First-principles data

| compound | space group | case | functional | remark | M_tot per cell [Bohr magnetons] | maximum local spin moment [Bohr magnetons] |
|---|---|---|---|---|---|---|
| MgAl2SiO6 | P-3m1, #164 | neutral Mg-on-Si antisite defect, periodic cell with 40 atoms | r2SCAN+D4 | doubtful: the moment doesn't fit the electron count, so bands are partly filled on this k-mesh | 1.795 | 0.173 |
| MgZnO2 | P3m1, #156 | Ni at the Zn position, site fraction 1/9 | GGA-PBE | - | 2 | 1.539 |